Within MACE-MPA-0 (machine-learned potential), SSc₄ in R3̄m, No. 166 is found to have an elastic stiffness coefficient c44 of 25.79 GPa, a Poisson's ratio (Hill) of 0.303, a polycrystalline P-wave velocity of 5.470 km/s, a S-wave velocity of the polycrystalline material of 2.910 km/s and a θ_D from the mean sound velocity of 342.6 K.

Within PET-OMat-S (machine-learned potential), Cd₂NiO₆Zn₃ in R3, No. 146 is found to have a Voigt–Reuss–Hill shear modulus of 23.64 GPa, a Hill Young's modulus E_H of 66.12 GPa, an elastic stiffness coefficient c11 of 147.7 GPa, an elastic stiffness coefficient c12 of 83.93 GPa, an elastic stiffness coefficient c13 of 84.32 GPa and an elastic stiffness coefficient c33 of 178.8 GPa.